Task: estimate the r2SCAN+rVV10 with HSE06 band edges result for Fm-3m MgO(100) on Fm-3m SrO(100).
Answer: valence-band offset (MgO minus SrO) -0.550 eV and conduction-band offset (MgO minus SrO) 1.37 eV

Task: estimate the r2SCAN+rVV10 with HSE06 band edges result for the orthorhombic SrHfO3 (001)/orthorhombic LaYO3 (100) interface.
Answer: valence-band offset (SrHfO3 minus LaYO3) -0.287 eV and conduction-band offset (SrHfO3 minus LaYO3) -0.900 eV

Q: What does r2SCAN+rVV10 with HSE06 band edges give for the cubic AgCl (100)/orthorhombic Bi2TeO5 (100) interface?
A: The valence-band offset (AgCl minus Bi2TeO5) is 0.536 eV and the conduction-band offset (AgCl minus Bi2TeO5) is -0.192 eV.

Q: What does r2SCAN+rVV10 with HSE06 band edges give for Pa-3 MgTe2(100) on R-3c Al2O3(01-12)?
A: The valence-band offset (MgTe2 minus Al2O3) is 4.02 eV and the conduction-band offset (MgTe2 minus Al2O3) is -2.43 eV.

Task: estimate the r2SCAN+rVV10 with HSE06 band edges result for the cubic AlAs (110)/cubic Si (110) interface.
Answer: valence-band offset (AlAs minus Si) -0.554 eV and conduction-band offset (AlAs minus Si) 0.310 eV

Q: What does r2SCAN+rVV10 with HSE06 band edges give for the hexagonal AlN (10-10)/tetragonal SnO2 (100) interface, fit 2?
A: The valence-band offset (AlN minus SnO2) is 1.79 eV and the conduction-band offset (AlN minus SnO2) is 4.58 eV.

Task: estimate the r2SCAN+rVV10 with HSE06 band edges result for Fm-3m CaS(100) on Fm-3m LiF(100).
Answer: valence-band offset (CaS minus LiF) 5.07 eV and conduction-band offset (CaS minus LiF) -3.38 eV

Task: estimate the r2SCAN+rVV10 with HSE06 band edges result for R-3m YOF(01-12) on C2221 Y3TaO7(110), fit 2.
Answer: valence-band offset (YOF minus Y3TaO7) -0.270 eV and conduction-band offset (YOF minus Y3TaO7) 1.32 eV

Task: estimate the r2SCAN+rVV10 with HSE06 band edges result for the cubic CaO (100)/cubic Bi12SiO20 (100) interface.
Answer: valence-band offset (CaO minus Bi12SiO20) -0.0482 eV and conduction-band offset (CaO minus Bi12SiO20) 1.89 eV

Q: What does r2SCAN+rVV10 with HSE06 band edges give for F-43m CuI(110) on P63/m Ba4Ta2O9(10-10)?
A: The valence-band offset (CuI minus Ba4Ta2O9) is 0.953 eV and the conduction-band offset (CuI minus Ba4Ta2O9) is -2.09 eV.

Q: What does r2SCAN+rVV10 with HSE06 band edges give for the cubic CaO (100)/tetragonal SrO2 (001) interface?
A: The valence-band offset (CaO minus SrO2) is -0.304 eV and the conduction-band offset (CaO minus SrO2) is 0.303 eV.

Task: estimate the r2SCAN+rVV10 with HSE06 band edges result for the cubic CaF2 (110)/tetragonal SnO2 (110) interface, fit 2.
Answer: valence-band offset (CaF2 minus SnO2) -1.79 eV and conduction-band offset (CaF2 minus SnO2) 4.85 eV

Q: What does r2SCAN+rVV10 with HSE06 band edges give for Fm-3m Li2O(111) on R-3m Ba3As2O8(0001)?
A: The valence-band offset (Li2O minus Ba3As2O8) is 1.87 eV and the conduction-band offset (Li2O minus Ba3As2O8) is 2.26 eV.

Q: What does r2SCAN+rVV10 with HSE06 band edges give for P212121 As2O5(100) on Pm-3m Mg3NF3(100)?
A: The valence-band offset (As2O5 minus Mg3NF3) is -2.63 eV and the conduction-band offset (As2O5 minus Mg3NF3) is -4.32 eV.

Q: What does r2SCAN+rVV10 with HSE06 band edges give for the hexagonal LiO (10-10)/cubic LiF (100) interface?
A: The valence-band offset (LiO minus LiF) is 4.46 eV and the conduction-band offset (LiO minus LiF) is -3.03 eV.

Q: What does r2SCAN+rVV10 with HSE06 band edges give for the trigonal HfS2 (0001)/monoclinic AlNbO4 (001) interface?
A: The valence-band offset (HfS2 minus AlNbO4) is 1.40 eV and the conduction-band offset (HfS2 minus AlNbO4) is -1.86 eV.

Q: What does r2SCAN+rVV10 with HSE06 band edges give for the trigonal BeF2 (10-10)/cubic BeSe (110) interface?
A: The valence-band offset (BeF2 minus BeSe) is -5.91 eV and the conduction-band offset (BeF2 minus BeSe) is 1.82 eV.

Task: estimate the r2SCAN+rVV10 with HSE06 band edges result for the SiC (111)B [F-43m]/cubic ZrO2 (111) interface.
Answer: valence-band offset (SiC minus ZrO2) 2.01 eV and conduction-band offset (SiC minus ZrO2) -0.765 eV
Measurements on the interface of ZrO2 with SiC (4H) find a conduction band offset of 1.6 eV (ZrO2's edge is the higher).

Task: estimate the r2SCAN+rVV10 with HSE06 band edges result for the tetragonal SnF4 (001)/cubic SnF3 (100) interface.
Answer: valence-band offset (SnF4 minus SnF3) -4.07 eV and conduction-band offset (SnF4 minus SnF3) -2.50 eV

Q: What does r2SCAN+rVV10 with HSE06 band edges give for the cubic PbF2 (110)/rhombohedral KSmS2 (10-14) interface, fit 2 (remark: 4f levels left out)?
A: The valence-band offset (PbF2 minus KSmS2) is -2.12 eV and the conduction-band offset (PbF2 minus KSmS2) is 0.216 eV.

Task: estimate the r2SCAN+rVV10 with HSE06 band edges result for the cubic ZnTe (110)/cubic BeS (110) interface.
Answer: valence-band offset (ZnTe minus BeS) 1.68 eV and conduction-band offset (ZnTe minus BeS) -0.361 eV

Task: estimate the r2SCAN+rVV10 with HSE06 band edges result for Fm-3m KF(100) on C2/c SrSiO3(11-1).
Answer: valence-band offset (KF minus SrSiO3) -0.891 eV and conduction-band offset (KF minus SrSiO3) 1.05 eV

Q: What does r2SCAN+rVV10 with HSE06 band edges give for the tetragonal Mg2NF (101)/rhombohedral MoS2 (0001) interface?
A: The valence-band offset (Mg2NF minus MoS2) is 0.380 eV and the conduction-band offset (Mg2NF minus MoS2) is 2.64 eV.

Task: estimate the r2SCAN+rVV10 with HSE06 band edges result for the cubic BaTe (100)/cubic PbTe (100) interface.
Answer: valence-band offset (BaTe minus PbTe) -0.529 eV and conduction-band offset (BaTe minus PbTe) 1.13 eV